Y6C2O2N [P-3m1] | DFT-r2SCAN | largest atomic moment 0.03 μB | magnetisation 0.02 T | size of the spin polarisation at Fermi level 17 %